HSE06-D3(BJ)//r²SCAN+rVV10 with a ωB97M-V cluster correction predicts that the etch step H(g) → H (on its neighbour Ge), with the surface's Ge-Ge parted (the first reaction of H• near the Ge-Ge back bond of (*Ge)2GeCl2; once the site has reacted with 1 Cl2) on Ge(100)-(2×1) surface with every surface dimer terminated by one Cl per atom (simulation cell with a 1.28 nm² cross-section parallel to the surface) (remark: not checked against measurements; includes the strain of a crowded layer) has an adsorption energy before reaction (negative if bound) of 0.00 eV and a reaction energy (from the separated reactants to the product) of -1.06 eV.
DFT (r2SCAN) gives interstitial O in monoclinic ZrO2 in P21/c (charge 0, on the O site with 3 Zr at 2.05 to 2.16 Å) (remark: such values missed their lab check) an initial-state O 1s binding-energy shift from the perfect crystal (one atom 2.7 Å from the defect's centre, the higher in value of 2 sorts there) of 0.10 eV, an initial-state O 1s binding-energy shift from the perfect crystal (mean over 2 atoms 2.9 Å from the defect's centre) of 0.00 eV, an initial-state O 1s binding-energy shift from the perfect crystal (one atom 3.1 Å from the defect's centre) of 0.05 eV, an initial-state O 1s binding-energy shift from the perfect crystal (one atom 3.6 Å from the defect's centre) of -0.10 eV and an initial-state O 1s binding-energy shift from the perfect crystal (one atom 4.4 Å from the defect's centre) of 0.13 eV.